| crystal | case | method | remark | result |
|---|---|---|---|---|
| Ir(111) surface carrying 15.7 adsorbed oxygen atoms per nm², with no termination before adsorption | 0.76 nm² cell | RPBE//r2SCAN+rVV10 | a rebuilt layer, which a real surface needn't reach; r2SCAN+rVV10 missed its lab check on level shifts | WF 6.34 eV; ΔWF vs. unmodified surface 0.98 eV |
| NH2 on Rh(100) | 1.16 nm² cell | rev-vdW-DF2 | - | work function at an adsorbate density of 6.9 nm⁻² 3.06 eV; adsorbate Bader charge, averaged over the adlayer, at 6.9 adsorbates/nm² -0.31 e; work function at an adsorbate density of 8.6 nm⁻² 2.71 eV; adsorbate Bader charge, averaged over the adlayer, at 8.6 adsorbates/nm² -0.32 e; work function at an adsorbate density of 10.3 nm⁻² 2.73 eV; adsorbate Bader charge, averaged over the adlayer, at 10.3 adsorbates/nm² -0.32 e |